| crystal | symmetry | case | functional | remark | result |
|---|---|---|---|---|---|
| Zr₃SiO₈ | I-42m, tetragonal | V_{Zr}× center (8-fold site), supercell size: 24 atoms, reference: pure elements | optB86b-vdW | doubtful: it includes the strain energy of another functional's geometry | ΔEf 17.57 eV |
| SrNiSn2Ge | I4mm | - | r2SCAN meta-GGA | - | DOS within ~0.4 eV of EF 0.310 states/eV per atom |
| CsMgTlF₄ | I4mm, tetragonal | Tl_{Cs}× center, supercell size: 35 atoms, reference: pure elements | MS2 | doubtful: it includes the strain energy of another functional's geometry | ΔEf 2.29 eV |
| Au₃Ag₂ | I4/mmm, tetragonal | V_{Au}× center (next to 4 Ag and 8 Au), cell size N_atoms = 25 | r2SCAN meta-GGA | - | mean outward relaxation of the nearest neighbours around the defect -0.042 Å; largest displacement of a host atom 0.073 Å |
| V₂W | P-3m1, trigonal | (10-10) face, 11.0 Å thick | HSE06 hybrid DFT | - | DOS within ~0.2 eV of EF 0.780 states/eV per atom |
| NbCoP | P31m, trigonal | - | r2SCAN meta-GGA | - | a-axis lattice constant 6.032 Å; unit cell dimension c 3.631 Å |
| Ca₄MgAg | P4/mmm, tetragonal | Agᵢ× center, supercell size: 24 atoms, reference: pure elements | r2SCAN+SOC | doubtful: it includes the strain energy of another functional's geometry | ΔEf 0.13 eV |
| perovskite cadmium metastannate | - | (100) face, 11.2 Å thick | GGA-PBEsol | - | IP 6.47 eV |
| Zr6AlCrO2 | Amm2 | - | WC | - | DOS within ~0.4 eV of EF 0.751 states/eV per atom |
| In₂Te₅ (diindium pentatelluride) | C2/m, monoclinic | - | r2SCAN+D3(BJ) | doubtful | hole effective mass mh* harmonically averaged over directions 0.304 m0 |
| FePd8Ni2 | C2/m | - | PET-OMat-S (machine-learned potential) | - | K0 138 GPa |
| YGaAl₆N₈ | P-42m, tetragonal | Ga_{Al}× center (site 1 of 3), supercell size: 32 atoms, reference: pure elements | GGA-PBEsol | - | ΔEf 1.70 eV |
| As2S2Se | P21/c | sheet, 1 layer | HSE06+D3 | - | energy of cleavage 0.20 J m-2 |
| CdAt₃ | C2, monoclinic | Te_{At} center (site 1 of 4), sublattice concentration 1/24 | HSE06 hybrid DFT | doubtful | computed largest Eg near the Fermi energy 1.264 eV |
| Hf₆In₂N | P-3m1, trigonal | - | PET-OMAD-S (machine-learned potential) | - | frequency of the lowest Γ-point optical mode (negative values denote imaginary frequencies) 72.49 1/cm |
| double perovskite NaLa₂RuO₆ | - | Re_{Ru} center, sublattice concentration 1/4 | GGA-PBEsol | not the ground state | net spin magnetization integrated over the cell 7 Bohr magnetons; largest local spin magnetic moment μ_spin 1.393 Bohr magnetons |
| Y₆AlSb₂ | P-62m, hexagonal | V_{Y}× center (11-fold site), supercell size: 27 atoms, reference: pure elements | HSE06 hybrid DFT | doubtful: it includes the strain energy of another functional's geometry | ΔEf 1.92 eV |
| SrIr₄Zn₈ | C2/m, monoclinic | - | r2SCAN meta-GGA | - | DOS within ~0.4 eV of EF 0.384 states/eV per atom |
| NpBr₃ (neptunium(III) bromide) | P6₃/m, hexagonal | - | PBEsol+SOC | doubtful | computed E_gap 0.00 eV |
| ordered MgGe₀.₅Si₀.₅N₂ | Pmn2₁, orthorhombic | - | HSE06 hybrid DFT | - | computed E_gap 4.00 eV |
| Sc₃Ru₂In₃ | P31m, trigonal | - | HSE12s | - | DOS within ~0.4 eV of EF 0.535 states/eV per atom |
| orthorhombic zinc silicon nitride | - | Fe_{Si} center, 12.5% Fe doping | r2SCAN meta-GGA | - | net spin magnetization integrated over the cell 4 Bohr magnetons; largest local spin magnetic moment μ_spin 3.131 Bohr magnetons |
| Mg₂ZrRh | I4/mmm, tetragonal | (100) face, 6.4 Å thick | r2SCAN meta-GGA | - | work function 3.72 eV |
| Rb2H2SeO2Cl4 | Cmc21 | S substituting for O (3-fold site), 1 in 8 | GGA-PBEsol | - | ΔE_sub 1.99 eV |